DFT results

At the PET-OMat-S (machine-learned potential) level, AgPd5 (P4/mmm, No. 123) shows a cell volume per atom of 15.7 Å3/atom.

According to PBEsol, ZrSi4C5 (I-4, No. 82) has a K_0 of 200 GPa.